r²SCAN+rVV10 gives monoclinic NaSbO2(OH)2 (space group P21/c, no. 14) a density of 4.48 g/cm^3, a formation energy with respect to competing phases of 5 meV atom⁻¹ and an E_coh of 4.04 eV atom⁻¹.
r2SCAN meta-GGA gives monoclinic CaLu2HfO6 (space group Pc, no. 7) a density of 8.56 g/cm^3, a formation energy with respect to competing phases of 46 meV atom⁻¹ and an E_coh of 7.13 eV atom⁻¹.
r²SCAN+U gives monoclinic MgFeO2 (space group C2/m, no. 12) a density of 4.73 g/cm^3 and a formation energy with respect to competing phases of 18 meV atom⁻¹.
r2SCAN meta-GGA gives hexagonal NdCuSi (space group P63/mmc, no. 194) a density of 6.43 g/cm^3, a formation energy with respect to competing phases of -43 meV atom⁻¹ and a density of states at the Fermi level of 0.42 per eV per atom.
r2SCAN meta-GGA gives orthorhombic TiVO4 (space group Pca21, no. 29) a density of 4.99 g/cm^3, a formation energy with respect to competing phases of 114 meV atom⁻¹, an E_coh of 6.32 eV atom⁻¹ and a density of states at the Fermi level of 0.03 per eV per atom.
rev-vdW-DF2 gives trigonal GeICl (space group P3m1, no. 156) a density of 4.28 g/cm^3 and a formation energy with respect to competing phases of 18 meV atom⁻¹.
GGA-PBE predicts that Sm3Rh (space group Pnma) has a density of 8.04 g/cm^3, a formation energy with respect to competing phases of -5 meV atom⁻¹ and a density of states at the Fermi level of 1.02 per eV per atom.
r2SCAN meta-GGA gives tetragonal SrMnGe (space group P4/nmm, no. 129) (spin-unpolarized) a density of 4.97 g/cm^3, an E_coh of 2.97 eV atom⁻¹ and a density of states at the Fermi level of 1.361 per eV per atom.
r²SCAN+rVV10 predicts that monoclinic CsPS3 (space group Cc, no. 9) has a density of 3.06 g/cm^3 and an E_coh of 3.52 eV atom⁻¹.
r²SCAN+rVV10 predicts that hexagonal PbThF6 (space group P-62c, no. 190) has a density of 7.26 g/cm^3, a formation energy with respect to competing phases of 42 meV atom⁻¹ and an E_coh of 5.57 eV atom⁻¹.
r2SCAN meta-GGA gives rhombohedral MgMn2Rh3O8 (space group R-3m, no. 166) a density of 6.09 g/cm^3, a formation energy with respect to competing phases of 62 meV atom⁻¹, an E_coh of 4.94 eV atom⁻¹ and a density of states at the Fermi level of 0.25 per eV per atom.
GGA-PBE gives hexagonal YIr3B2 (space group P6/mmm, no. 191) a density of 14.03 g/cm^3, a formation energy with respect to competing phases of -31 meV atom⁻¹, an E_coh of 7.13 eV atom⁻¹ and a density of states at the Fermi level of 0.30 per eV per atom.
r²SCAN+U+rVV10 gives cubic WCl3 (space group Pm-3m, no. 221) a density of 4.10 g/cm^3 and a formation energy with respect to competing phases of 318 meV atom⁻¹.
GGA-PBE gives CoSn-type RhPb a density of 11.94 g/cm^3, a formation energy with respect to competing phases of -10 meV atom⁻¹, an E_coh of 4.40 eV atom⁻¹ and a density of states at the Fermi level of 0.36 per eV per atom.
r2SCAN meta-GGA gives Ga(IO3)3 (space group P63) a density of 5.15 g/cm^3, a formation energy with respect to competing phases of -42 meV atom⁻¹ and an E_coh of 3.10 eV atom⁻¹.
r2SCAN meta-GGA gives cubic VFeNiZn (space group F-43m, no. 216) a density of 8.09 g/cm^3, a formation energy with respect to competing phases of 103 meV atom⁻¹, an E_coh of 3.95 eV atom⁻¹ and a density of states at the Fermi level of 0.54 per eV per atom.
r2SCAN meta-GGA gives monoclinic Ge2SeS (space group P21/m, no. 11) a density of 4.63 g/cm^3, a formation energy with respect to competing phases of 50 meV atom⁻¹ and an E_coh of 3.53 eV atom⁻¹.
r2SCAN meta-GGA gives β-Rh2O3 a density of 8.13 g/cm^3, a formation energy with respect to competing phases of -33 meV atom⁻¹ and an E_coh of 4.77 eV atom⁻¹. When it is measured, the density is 8.19 g/cm³ (III, orthorhombic, X-ray density, metastable at room temperature, X-ray diffraction).
GGA-PBE gives monoclinic H3BOF4 (space group Cc, no. 9) a density of 1.51 g/cm^3, a formation energy with respect to competing phases of -25 meV atom⁻¹ and an E_coh of 4.33 eV atom⁻¹.
r²SCAN+D4 gives triclinic AuS2I (space group P-1, no. 2) a density of 5.77 g/cm^3.
r2SCAN meta-GGA predicts that hexagonal Zr3O (space group P6322, no. 182) has a density of 6.70 g/cm^3, a formation energy with respect to competing phases of 7 meV atom⁻¹, an E_coh of 6.49 eV atom⁻¹ and a density of states at the Fermi level of 0.69 per eV per atom.
r2SCAN meta-GGA gives Li2SrSnS4 (space group I-42m) a density of 3.23 g/cm^3, a formation energy with respect to competing phases of -21 meV atom⁻¹ and an E_coh of 3.93 eV atom⁻¹. As measured, it has a density of 3.296 g/cm³ (tetragonal, calculated from X-ray cell).
r²SCAN+U gives Tl2MnI6 (space group P4/mnc) a density of 5.95 g/cm^3, a formation energy with respect to competing phases of 102 meV atom⁻¹ and a density of states at the Fermi level of 0.23 per eV per atom.
r2SCAN meta-GGA predicts that tetragonal LiTiAu2Sn2 (space group P-4m2, no. 115) (spin-unpolarized) has a density of 9.06 g/cm^3, an E_coh of 3.70 eV atom⁻¹ and a density of states at the Fermi level of 0.444 per eV per atom.